cubic BN, point defect Si_N, charge -1, no free-carrier scattering, 1e20 defects/cm³ | PBEsol (partly with r2SCAN force constants) + T-matrix and Boltzmann transport (remark: the same calculation in r2SCAN missed its lab check on dopants that give free carriers) | mean phonon-defect scattering rate from the mass change alone (3 THz): 0.031 ns⁻¹ | mean phonon-defect scattering rate from the mass change alone (4 THz): 0.10 ns⁻¹ | mean phonon-defect scattering rate from the mass change alone (6 THz): 0.63 ns⁻¹ | mean phonon-defect scattering rate from the mass change alone (8 THz): 2.6 ns⁻¹ | mean phonon-defect scattering rate from the mass change alone (12 THz): 32 ns⁻¹ | mean phonon-defect scattering rate from the mass change alone (16 THz): 59 ns⁻¹
a free-standing (011) film of 8 cation layers cut from polar orthorhombic (Pca21) HfO2, polar axis c, with 3 H2O taken up on each face and 1 × (H⁺ taken off on the positive face and H⁺ added on the negative face) per 37 Å² cell | r2SCAN+rVV10 (remark: not checked against measurements) | mean bond length of O bound to 3 cations (at the polarization's positive face): 2.10 Å | mean Bader charge of O bound to 3 cations (at the polarization's positive face): -1.31 e | mean bond length of OH bound to 1 cation (at the polarization's positive face): 2.06 Å | mean Bader charge of OH bound to 1 cation (at the polarization's positive face): -0.68 e | mean bond length of OH bound to 2 cations (at the polarization's positive face): 2.15 Å | mean Bader charge of OH bound to 2 cations (at the polarization's positive face): -0.69 e